At the PBEsol ΔSCF on r2SCAN+rVV10 geometries level, a surface O atom (bonded to Si, and to Mo of the adsorbate; 0.5 Å below the adsorbate-free surface's top heavy atom; one of 2 alike) beside the adsorbed product of the step O-H* + (O)2MoCl3* → (O)3MoCl2* + HCl (earlier: MoCl5 binds at O-H and loses Cl as HCl, then the grafted group loses Cl as HCl to another O-H) on amorphous SiO2 with 4.1 OH groups/nm² (θ = 0.69 nm⁻²) (remark: its lab check passed, but had no case like this; one small patch, and a learned potential made the glass; the surface is metastable, as it has a lower form; the product may have lower forms) shows an O 1s binding energy (referenced to the vacuum level of the adsorbate-free surface, calibrated to one measured line) of 537.70 eV and a ΔEB(O 1s) relative to the substrate line of -0.46 eV.
At the HSE06 ΔSCF on r2SCAN+rVV10 geometries level, a surface O atom (bonded to 2 Hf; accepting an H bond from N; 0.7 Å below the adsorbate-free surface's top heavy atom) beside reacted Ta(NtBu)(NEt2)3 (turned into C16H40N4Ta (with H from the slab, on O)) on hydroxylated monoclinic HfO2(-111), with 2.3 terminal OH and 2.3 bridging OH per nm² (coverage 0.57 per nm²) (remark: its lab check passed, but had no case like this; other products may be lower) shows an O 1s binding energy (referenced to the vacuum level of the adsorbate-free surface, calibrated to one measured line) of 534.03 eV and a ΔEB(O 1s) relative to the substrate line of -1.16 eV.